Simulation summary

Within r2SCAN+rVV10, zirconium substituting for molybdenum next to one hydrogen adatom in free-standing monolayer 2H-MoTe2 (remark: the same atoms are lower as another defect; not checked against measurements) is found to have a binding energy (positive if they attract) (between neutral defects) of 1.17 eV.